BaSrAgSb (F-43m), Bi(Sb) center, 1 in 8
functional: r2SCAN
cell parameter a: 8.153 Å
average nearest-neighbor distance at the 8-coordinate dopant site: 3.561 Å
relative change in volume per atom: 0.449 %

Ba2ScHfO6 (Fm-3m), neutral Sc interstitial, 30-atom cell, from the pure elements
functional: r2SCAN
energy of formation: -6.29 eV

zincblende HgSe (F-43m), In(Hg) center, 1 in 16
functional: N12
calculated energy separation between the highest filled and lowest empty states: 0.000 eV

(110) WPd8 surface (I4/mmm), 17.4 Å film
functional: PBEsol
work function φ: 4.91 eV

Sc4BiTe2Se (P2/m), Cl(Se) center, 1 in 4
functional: PBEsol
substitution energy: 1.17 eV

PbOsO3 (I41/amd), neutral Os(i) center, 40-atom cell
functional: r2SCAN
N(E) within ~0.4 eV of E_F: 0.517 states/eV per atom

(010) FePdSb4 surface (P21/c), 9.5 Å film
functional: MACE-MPA-0 (machine-learned potential)
remark: doubtful: the cells may differ in a second way, such as a distortion that only some of them made, so their differences needn't come from the stated change
surface energy γ: 0.44 J m-2

(11-20) La2CoAlO6 surface (R-3), 5.4 Å film
functional: HSE06
calculated E_g: 2.72 eV